| Compound | Symmetry | Case | Theory | Remark | net spin magnetic moment per cell [Bohr magnetons] | Maximum local spin moment [Bohr magnetons] |
|---|---|---|---|---|---|---|
| tetragonal GeO2 | - | Co substitutional on Ge, on 1 of 8 sublattice sites | r2SCAN | - | 1 | 0.773 |
| Ca3Cu2Zn2P4 | P-3m1 | neutral Zn-on-P antisite (4-fold site), 44-atom cell | PBEsol | doubtful: the moment doesn't fit the electron count, so bands are partly filled on this k-mesh | 0.565 | 0.051 |
| tetragonal SrY2O4 | I41/amd, No. 141 | K substitutional on Sr, on 1 of 4 sublattice sites | SCAN | - | 1 | 0.168 |
| orthorhombic TlCdCl3 | Imma, No. 74 | Se substitutional on Cl (site 2 of 2), on 1 of 18 sublattice sites | TM | - | 1.004 | 0.459 |
| rhombohedral Gd7O12 | R-3, No. 148 | S substitutional on O (3-fold site), on 1 of 24 sublattice sites | r2SCAN | - | 98 | 6.920 |
| trigonal Ba3ZrCr2O9 | P-3m1, No. 164 | neutral missing Ba atom (site 2 of 2), calculated in a cell of 30 atoms | HISS | - | 6 | 1.837 |
| chalcopyrite AgAlS2 | - | Fe substitutional on Al, x_Fe = 25% | r2SCAN+rVV10 | - | 5 | 3.679 |
| monoclinic Cs2U2O7 | C2/m, No. 12 | Ba substitutional on Cs, x_Ba = 25% | r2SCAN | - | 1 | 0.388 |
| rhombohedral Cd4Hg3S6Se | R3m, No. 160 | neutral missing S atom (site 6 of 6), calculated in a cell of 42 atoms | PBEsol | doubtful | 0.173 | 0.037 |
| wolframite-type MgWO4 | P2/c, No. 13 | Au substitutional on Mg, on 1 of 4 sublattice sites | AM05 | doubtful: the moment doesn't fit the electron count, so bands are partly filled on this k-mesh | 0.600 | 0.281 |
| Zr3TiS8 | - | neutral S vacancy (next to 3 Zr) in a sheet, 36-atom cell | PBEsol | doubtful: the moment doesn't fit the electron count, so bands are partly filled on this k-mesh | 0.521 | 0.050 |
| X1-La2SiO5 | - | Ti substitutional on La (8-fold site), on 1 of 8 sublattice sites | r2SCAN+D3(BJ)-ATM | - | 1 | 0.734 |